First-principles data

compound & symmetry & theory & result \\
\hline
aragonite-type BLaO3 & - & r2SCAN meta-GGA & electron density-of-states effective mass 12 m0; effective density of states for electrons at room temperature 1e+21 per cm³; energy separation between the two lowest conduction bands 0.00 eV; effective hole mass 2.2 m0; DOS effective mass m*_DOS (holes) 6.2 m0; hole effective density of states (Nv) at room temperature 3.9e+20 per cm³ \\
F6Fr2KV & R-3m & r2SCAN+U & width of the fully spin-polarized energy window below the VBM 3.44 eV; absolute difference between majority- and minority-spin CBM energies 1.23 eV \\
IrK3O6Sr2 & C2/m & r2SCAN meta-GGA & average Bader volume per K atom 19.0 Å³; average Bader volume per Sr atom 16.8 Å³; average Bader volume per Ir atom 12.3 Å³; average Bader volume per O atom 15.1 Å³ \\
AlRh2Ti6 & C2/m & r2SCAN meta-GGA & electric field gradient Vzz at Rh 7.51 ×10²¹ V/m²; ηQ(Rh) 0.81; electric field gradient Vzz at Al 1.73 ×10²¹ V/m²; ηQ(Al) 0.81; absolute value of the nuclear quadrupole coupling constant of aluminum 6.12 MHz; highest pure quadrupole resonance frequency of aluminum 1.67 MHz \\
C8H11BF4N6O2 & P-1 & r2SCAN+rVV10 & electron effective mass along the b axis 2.7 m0 \\
La4N2Sb3 & C2/m & r2SCAN+rVV10 & resistivity–mean free path product along the worst axis 74.5 ×10⁻¹⁶ Ω m² \\
AuGa2Ni2 & P4/mbm & r2SCAN meta-GGA & calculated band gap 0.00 eV \\
B6Ba8CaN12 & Pm-3m & r2SCAN meta-GGA & distance to the convex hull 3 meV/atom; cohesive energy Ec 5.42 eV atom⁻¹; density ρ 4.60 g/cc \\